Simulation summary

Q: What does r²SCAN give for Sc3CN (P3m1)?
A: The G is 67 GPa and the elastic modulus is 168 GPa.

Q: What does GGA-PBEsol give for Ca3CdO (Pm-3m)?
A: The G is 28 GPa and the elastic modulus is 71 GPa.

Q: What does r²SCAN give for Al10Ga4ZnZr (P4/mmm)?
A: The G is 41 GPa and the elastic modulus is 107 GPa.

Task: estimate the r²SCAN+rVV10 result for CaNi2Si2 (I4/mmm).
Answer: G 64 GPa and elastic modulus 163 GPa

Task: estimate the r²SCAN+rVV10 result for Al2N4OSiW (P6_3mc).
Answer: G 106 GPa and elastic modulus 260 GPa

Q: What does r²SCAN give for AgAlAsK2Sb (C2/m)?
A: The G is 15 GPa and the elastic modulus is 39 GPa.

Q: What does r²SCAN give for Cs2Rb2Se (R-3m)?
A: The G is 3 GPa and the elastic modulus is 7 GPa.

Task: estimate the r²SCAN+rVV10 result for Ba2OS (R-3m).
Answer: G 27 GPa and elastic modulus 71 GPa

Q: What does r²SCAN give for Ca2O12PbTa2Ti2 (P1)?
A: The G is 81 GPa and the elastic modulus is 204 GPa.

Q: What does r²SCAN give for MgScTe2 (Pmma)?
A: The G is 29 GPa and the elastic modulus is 74 GPa.

Q: What does r²SCAN+U give for CuFeO6Tm2 (P2_1/c)?
A: The G is 64 GPa and the elastic modulus is 172 GPa.

Task: estimate the r²SCAN+rVV10 result for Cs2Sn2Te5 (C2/c).
Answer: G 4 GPa and elastic modulus 11 GPa

Q: What does r²SCAN give for NO5Sc6 (P-3m1)?
A: The G is 124 GPa and the elastic modulus is 307 GPa.

Task: estimate the r²SCAN result for IrTc7 (P-6m2).
Answer: G 172 GPa and elastic modulus 441 GPa

Q: What does r²SCAN+rVV10 give for Bi2La3Te3 (P4/nmm)?
A: The G is 30 GPa and the elastic modulus is 75 GPa.

Q: What does r²SCAN give for Co3P (Cmcm)?
A: The G is 107 GPa and the elastic modulus is 274 GPa.

Task: estimate the r²SCAN+U result for NO14SbW3 (R-3m).
Answer: G 99 GPa and elastic modulus 239 GPa

Task: estimate the r²SCAN result for ZnGa2ZrN4 (P3m1).
Answer: G 108 GPa and elastic modulus 273 GPa

Task: estimate the r²SCAN result for GeTeZr (P4/nmm).
Answer: G 34 GPa and elastic modulus 80 GPa

Q: What does r²SCAN give for CMoNTa (Pmm2)?
A: The G is 254 GPa and the elastic modulus is 616 GPa.

Task: estimate the r²SCAN+rVV10 result for I2LaSe4Sr2Y2 (R-3m).
Answer: G 16 GPa and elastic modulus 43 GPa

Q: What does r²SCAN give for BiLaS (P4/nmm)?
A: The G is 40 GPa and the elastic modulus is 99 GPa.

Task: estimate the r²SCAN result for CsAgSiTe3 (P2221).
Answer: G 13 GPa and elastic modulus 34 GPa

Task: estimate the GGA-PBEsol result for Fe2Al2SiB6 (Cmmm).
Answer: G 117 GPa and elastic modulus 299 GPa